Calculated properties

Compound; Space group; System; Theory; Remark; Result
Ge₄InBiSb₂Te₁₀; Pm; -; MACE-MPA-0 (machine-learned potential); doubtful: the cell and its end members may not have kept one structure; excess enthalpy over a mechanical mixture of Cm Ge₂BiSbTe₅ and Cm Ge₂InSbTe₅ 0.642 meV per atom
(010) HfSiO₄ surface; Cmmm; film 16.4 angstroms in thickness; rSCAN; -; electron affinity 5.4 eV